DFT results

Q: What does r2SCAN give for P on Zn's site in zinc-blende ZnSe [F-43m]?
A: The local moment on the P atom (charge 0, in its PAW sphere) is 0.33 μB.